Q: What does HSE06 hybrid DFT give for Mn4O4(HF)2(H5O2)(OH)4F5 (P-1, no. 2)?
A: The calculated least direct gap is 3.11 eV.

Task: estimate the HSE06 with spin-orbit coupling result for AgCuAl2Te4 (I-4, no. 82).
Answer: calculated band gap 1.86 eV

Task: estimate the r2SCAN meta-GGA result for BiPtTe (P-3m1).
Answer: net moment 0.00 μB/atom

Q: What does r2SCAN meta-GGA give for Li2HfO3 (Immm, no. 71)?
A: The density is 6.77 g/cm³, the energy above competing phases is 10 meV/atom and the cohesive energy is 6.00 eV/atom.
As measured, Li2HfO3 (Cc) has a density of 6.54 g/cm³ (directly measured, not X-ray density).

Q: What does r2SCAN meta-GGA give for a (010)-oriented AgTiRuO6 surface (Cmmm, no. 65)?
A: The surface energy is 0.56 J/m2.

Task: estimate the derived from HSE06, and from the study of doping limits (r2SCAN, against HSE06's band edges) result for TlLa15O24 (R-3, no. 148).
Answer: span between the two doping limits 1.08 eV

Q: What does r2SCAN+rVV10 give for Zr7Se2S12 (P-3, no. 147)?
A: The volume is 22.8 Å³/atom.

Task: estimate the BEEF-vdW, on RPBE's structures result for the (101) surface of NiIrGe2 (Pmn21) (slab: large).
Answer: adsorption energy of H by BEEF-vdW -0.18 eV, adsorption energy of S by BEEF-vdW -1.14 eV and adsorption energy of H less that of S by BEEF-vdW 0.96 eV